{"compound": "hexagonal zinc indium gallium oxide (Zn4InGaO7)", "space_group": "P63/mmc", "system": "(10-10)-oriented surface", "method": "the study of adsorption in HSE06+D4 (starting from r2SCAN's structures)", "F adsorption energy (HSE06+D4) [eV]": 1.312}
{"compound": "orthorhombic intermetallic Ca2Ag3In5", "space_group": "Cmc21", "method": "DFT-r2SCAN", "density [g/cm³]": 6.86, "ΔE vs. competing phases [meV atom⁻¹]": 29, "cohesive energy [eV/atom]": 2.83, "density of states at the Fermi level [per eV per atom]": 0.36}
{"compound": "Mg2TeSe", "space_group": "R3m", "system": "Tl on Mg's site", "method": "r2SCAN+rVV10, against HSE06's band edges", "acceptor ionization energy [eV]": 1.48, "depth of the deepest CTL from the closest band edge [eV]": 1.15}
{"compound": "tetragonal intermetallic PdAu", "space_group": "I41/amd", "method": "DFT-r2SCAN", "formation enthalpy [eV/atom]": -0.1}
{"compound": "Ba6SnO2", "space_group": "C2/m", "method": "r2SCAN+rVV10", "remark": "the magnetic order is undecided", "net spin moment [Bohr magnetons per atom]": 0.2}
{"compound": "Heusler Co2TiGa", "method": "DFT-r2SCAN", "majority-minus-minority spin polarisation of the current [%]": 0.00, "ħω_p (minimum over directions) [eV]": 3.79, "ωp (maximum over directions) [eV]": 3.79, "resistivity–mean free path product [10⁻¹⁶ Ω m²]": 18.1, "ρλ along the best axis [10⁻¹⁶ Ω m²]": 18.1, "ρλ along the worst axis [10⁻¹⁶ Ω m²]": 18.1}
{"compound": "tetragonal B1 C4 N4 Tl1", "space_group": "I41/a", "method": "DFT-r2SCAN", "density [g/cm³]": 2.98, "ΔE vs. competing phases [meV atom⁻¹]": 487, "cohesive energy [eV/atom]": 5.58, "experiment": "density = 2.895 g/cm³ (tetragonal, calculated from X-ray cell)"}
{"compound": "orthorhombic mercury cadmium tungsten telluride (Hg7Cd24WTe32)", "space_group": "P222", "method": "r2SCAN+rVV10", "mean atomic volume [Å3/atom]": 35}
{"compound": "double perovskite Ba2ZnMoO6", "method": "r2SCAN+rVV10", "modulus of rigidity (G) [GPa]": 67, "E-modulus [GPa]": 175}
{"compound": "Sr2ZnP2", "space_group": "Cmc21", "method": "r2SCAN+rVV10", "bulk modulus K [GPa]": 52}
{"compound": "orthorhombic ordered InAs0.75P0.25", "space_group": "Pmm2", "method": "r2SCAN+rVV10", "modulus of rigidity (G) [GPa]": 30, "E-modulus [GPa]": 77}
{"compound": "PbSb4Te7", "space_group": "P-3m1", "system": "(10-13) surface", "method": "r2SCAN+rVV10", "surface energy [J/m²]": 0.4}